Calculated properties

[r2SCAN] BaMg6Zn2 (P4/mmm, no. 123): density of states at the Fermi energy = 0.49 per eV per atom
[r2SCAN+rVV10] ZnAuTe2 (I-42d, no. 122): n(Te 5p) per atom summed over filled states = 4.7, occupied Te 5p band center relative to the Fermi level = -2.85 eV
[r2SCAN+U] AgFeF4 (Pmna, no. 53): density ρ = 4.91 g/cm^3
[r2SCAN] Ba3In2Sn2 (C2/m): CIE L* = 72, CIELAB red-green coordinate a* = -3, b* = 1, CIELAB chroma = 3
[r2SCAN] MnNi6Pt5 (Cmmm, no. 65): density of states at the Fermi energy = 1.02 per eV per atom
[r2SCAN] Ba3Ga2 (C2/c, no. 15): imaginary part of the dielectric constant due to interband transitions at 0.5 eV = 32, imaginary part of the dielectric constant due to interband transitions at 0.75 eV = 27, imaginary part of the dielectric constant due to interband transitions at 1 eV = 28, imaginary part of the dielectric constant due to interband transitions at 1.25 eV = 28, imaginary part of the dielectric constant due to interband transitions at 1.5 eV = 21, imaginary part of the dielectric constant due to interband transitions at 2 eV = 13
[r2SCAN] Mn4Ni4Pt5 (I4/m): size of the spin moment per manganese atom with spin-orbit interaction included = 3.87 Bohr magnetons, size of the spin moment per nickel atom with spin-orbit interaction included = 0.68 Bohr magnetons
[r2SCAN] Sr8Mg2Ga (C2/m, no. 12): normalized volume derivative of the magnetic moment, (V/M)(dM/dV) = 0.37, bulk modulus (K) = 16.1 GPa
[HSE06] KLi2AsS4 (I-42m, no. 121): calculated minimum direct band gap = 2.96 eV, calculated band gap with SOC = 2.95 eV
[r2SCAN+U] Tl3CuCd2F9 (C2/m): E_form = -2.15 eV per atom
[r2SCAN shifted to the HSE06 gap] CaMg2(PO4)2 (P-3, no. 147): lowest photon energy with direct absorption coefficient α_dir ≥ 1 μm⁻¹ = 7.75 eV, calculated offset of the absorption onset above the band gap = 0.93 eV, lowest photon energy with direct absorption coefficient α_dir ≥ 10 μm⁻¹ = 8.62 eV, direct optical absorption coefficient α at λ = 589 nm = 0.00 per μm, limiting efficiency of a 0.5-micrometre-thick solar cell based on the direct absorption spectrum = 0.0 %
[r2SCAN] YCoGe3 (Cmmm, no. 65): Y 4d projected DOS at the Fermi level (states/eV per Y atom) = 0.56, Co 3d projected DOS at the Fermi level (states/eV per Co atom) = 1.09, Ge 4s projected DOS at the Fermi level (states/eV per Ge atom) = 0.025, Ge 4p projected DOS at the Fermi level (states/eV per Ge atom) = 0.24